Calculated properties

Crystal & Case & Theory & Shortest bond from adsorbate N to surface Ru [Å] & N-H bond length within the adsorbate [Å] \\
\hline
NH$_{3}$ on Ru(0001) with 5.9 preadsorbed C$_{2}$H$_{5}$ per nm² & surface cell area 1.02 nm² & rev-vdW-DF2 & 2.21 & 1.02 \\